Simulation summary

GaAs in F-43m, in compression along [111], other stresses relaxed | DFT-r2SCAN (remark: past the first instability in r2SCAN) | ρv² of the softest acoustic phonon as q → 0 (compressive strain ε = 20%) -1.0 GPa
an adlayer of CH2CHCHCH2 on Rh(111), 1.01 nm² cell | optB88-vdW//rev-vdW-DF2 | average adsorption energy per adsorbate at a coverage of 1.0 nm⁻² (negative if bound) -2.23 eV | average adsorption energy per adsorbate at a coverage of 2.0 nm⁻² (negative if bound) -2.15 eV | average adsorption energy per adsorbate at a coverage of 3.0 nm⁻² (negative if bound) -2.11 eV | average adsorption energy per adsorbate at a coverage of 4.0 nm⁻² (negative if bound) -1.61 eV